{"compound": "α-GaN", "system": "point defect Ni_Ga, charge 0, spin 3/2, about C3v symmetry, nucleus: Ga with 4 N at 1.94 to 1.96 Å, 3.17 Å from the atom with the most spin, mean of 3 alike, the lower in isotropic coupling's size of 2 such", "method": "HSE06 hybrid DFT", "remark": "the isotropic part lacks core polarization", "⁶⁹Ga isotropic hyperfine coupling [MHz]": -2.93, "b(⁶⁹Ga) (axial hf term, A∥ = a + 2b) [MHz]": 0.83}